Calculated properties

crystal, symmetry, functional, result
Ca3Ag3AuP2 (calcium silver gold phosphide), P-62m, DFT (r2SCAN), formation energy -0.74 eV per atom
RbAu (rubidium auride), P-1, DFT (r2SCAN), calculated band gap 0.00 eV
AuAlS2, R-3m, DFT (r2SCAN), electronic permittivity by r2SCAN 7.03
BaMg2Cu4Ge2 (barium magnesium copper germanide), P4/mmm, DFT (PBEsol), formation energy -0.22 eV per atom